First-principles data

## orthorhombic ZrPdGe(001) surface in Pnma, no. 62, 3.8 Å film
r²SCAN+D3(BJ)-ATM results
work function φ: 3.50 eV